First-principles data

| Formula | Space group | Case | Theory | Remark | Magnetic moment [Bohr magnetons per atom] |
|---|---|---|---|---|---|
| AgCuPt6Fe2 | Cm | - | DFT (r2SCAN) | - | 0.8 |
| VAu2 | Cmcm | -4.5% uniaxial strain along [100] | hybrid DFT (HSE06) | doubtful | 0.0 |
| RuVO3 | R-3 | - | DFT (r2SCAN) | - | 0.2 |
| MgMnSi | P4/nmm | +2.4% uniaxial strain along [001] | hybrid DFT (HSE06) | - | 1.1 |
| C14H26NiO6 | P-1 | - | hybrid DFT (HSE06) | - | 0.0 |
| NiFe3 | Immm | - | SOGGA | - | 2.1 |
| RuTiSrBaO6 | F-43m | +4.5% strain applied along the [111] axis | rVV10 | - | 0.2 |
| CuAgIrBr6 | R3 | -1.2% biaxial strain in the (0001) plane | rVV10 | doubtful: the smearing may have much effect on the result | 0.1 |
| PtRh5Fe2 | I4/mmm | (001)-plane biaxial strain: +1.5% | DFT (PBEsol) | - | 1.0 |
| FeCo9Pt2 | P3m1 | - | TM | - | 1.6 |
| Mn2CoAuSb2 | P-4m2 | - | mBEEF | - | 1.4 |
| Rh2NpGe2 | I4/mmm | - | DFT (LDA) | - | 0.8 |
| InFeF6 | R-3m | - | hybrid DFT (HSE06) | not the ground state | 0.6 |
| Ru3Si | Fm-3m | - | r2SCAN+SOC | - | 0.8 |
| ZrNbCr2Ge2 | P4mm | - | LDA+SOC | - | 0.1 |
| Al5CoTi2 | P4/mmm | at p = 1.5 GPa | TASK | doubtful: the run may have ended in a false, metastable or unconverged electronic or spin state | 0.2 |
| W5CoTa4 | P4/mmm | cell parameters taken from Ta4NbW5 | hybrid DFT (HSE06) | - | 0.2 |
| rubidium ferrate (Rb2FeO4) | Cmcm | ferromagnetic | DFT (PBEsol) | - | 0.3 |
| Ba2CrNbO6 | Fm-3m | +0.8% uniaxial strain along [111] | hybrid DFT (HSE06) | not the ground state | 0.3 |
| rhenium hexafluoride (ReF6) | R-3 | - | GAM | - | 0.1 |
| Co2USi2 | Fmmm | (001)-plane biaxial strain: +3% | DFT (LDA) | - | 0.2 |
| PdCo3Fe | P21/m | - | DFT (PBEsol) | - | 1.6 |
| uranium trialuminide (UAl3) | Pm-3m | - | PBEsol+SOC | - | 0.0 |
| Na2HgMnCl6 | R3 | spins alternating (0001) planes | DFT (PBEsol) | - | 0.0 |
| Co6BaAs2 | P4/mmm | - | DFT (PBEsol) | - | 0.7 |
| MoBaAsO6 | P312 | - | DFT (PBEsol) | - | 0.0 |
| Fe3Ta2Zr | P4/mmm | - | SCAN | - | 0.4 |
| CoMn2Si3 | Cmmm | +4.5% strain applied along the [100] axis | PBEsol+SOC | - | 0.0 |
| vanadium monotelluride (VTe) | Cmcm | (001)-plane biaxial strain: +1% | hybrid DFT (HSE06) | - | 0.0 |
| ZnFe8Zr3 | R3m | ferromagnetic | OFR2 | - | 1.0 |
| SbFeO3 | Pnma | - | DFT (PBEsol) | not the ground state | 0.6 |
| Ni2FeRhO6 | R3 | R3 ordered phase, 75% dissimilar pairs | vdW-DF2 | doubtful | 0.2 |